Calculated properties

When an O atom (bonded to 1 In and 2 Ga at 1.85 to 2.18 Å) in low-density a-InGaZnO4 (ρ = 5.24 g/cm³) (quenched, defect-free, sample ID 4) is calculated with r2SCAN (remark: such values missed their lab check; a learned potential made the glass), the quadrupole coupling C_Q of ¹⁷O is 6.17 MHz and the field-gradient asymmetry η is 0.18.